DFT results

1. HgPF<sub>6</sub>Cl [#5]: r²SCAN+rVV10 EFG tensor eigenvalue V<sub>zz</sub> for Hg -33.1 ×10²¹ V/m², EFG asymmetry parameter η at the Hg site 0.29, Hg quadrupolar coupling magnitude 309 MHz, highest Hg NQR frequency 157 MHz
2. Ta<sub>4</sub>Ca<sub>5</sub>O<sub>15</sub> [#165], electrons in the conduction band: r²SCAN + SOC peak τ-scaled power factor σS²/τ at 300 K 10 ×10¹⁰ W/(m K² s), peak τ-scaled power factor σS²/τ at 600 K 22 ×10¹⁰ W/(m K² s), peak τ-scaled power factor σS²/τ at 900 K 30 ×10¹⁰ W/(m K² s)
3. In<sub>5</sub>Ir<sub>2</sub>Ti<sub>4</sub> [#10]: r²SCAN EFG tensor eigenvalue V<sub>zz</sub> for Ir 22.0 ×10²¹ V/m², EFG asymmetry parameter η at the Ir site 0.78, Ir quadrupolar coupling magnitude 434 MHz, highest Ir NQR frequency 238 MHz
4. Sr<sub>3</sub>BaGe<sub>2</sub> [#26], p-type conduction: r²SCAN + SOC (remark: The undoped crystal's own electrons and holes change the coefficient by 10 μV/K or more up to 10¹⁸ per cm³ at 600 K and up to 10¹⁹ at 900 K, and the second set's often at heavier doping and lower temperature too. Those values, of which some even have their sign reversed, hang on the gap, and on giving electrons and holes the same relaxation time. r2SCAN usually makes a gap too narrow. HSE06 gives these bands a gap of 0.54 eV) Seebeck coefficient at 300 K and a carrier concentration of 1e+21 cm⁻³ 47 μV/K
5. Ir<sub>6</sub>RhTi [#225]: r²SCAN EFG tensor eigenvalue V<sub>zz</sub> for Ir 8.02 ×10²¹ V/m², EFG asymmetry parameter η at the Ir site 0.15, Ir quadrupolar coupling magnitude 158 MHz, highest Ir NQR frequency 79.4 MHz
6. AuPt<sub>3</sub>Ca<sub>4</sub> [#25]: r²SCAN EFG tensor eigenvalue V<sub>zz</sub> for Au 19.9 ×10²¹ V/m², EFG asymmetry parameter η at the Au site 0.38, Au quadrupolar coupling magnitude 263 MHz, highest Au NQR frequency 135 MHz
7. monoclinic Ga<sub>2</sub>O<sub>3</sub>, v<sub>O</sub>-Ge<sub>Ga</sub>: HSE spin magnetic moment in the -1 charge state 0 μ_B
8. In<sub>3</sub>Pt<sub>12</sub>Co [#123]: r²SCAN + SOC m<sub>orb</sub>(Co) for M ∥ c 0.055 μ_B, Co orbital moment for magnetization along [110] 0.048 μ_B